At the r2SCAN level, Gd on the Al site in Al7BN8 (Cm) (an ordered alloy, on the 4b site with 4 N neighbours at a mean 1.90 Å) (remark: this charge state isn't settled) shows a distance from the Gd atom to its nearest neighbour, N (charge +3) of 2.15 Å and a displacement of the Gd atom from the lattice site (charge +3) of 0.91 Å.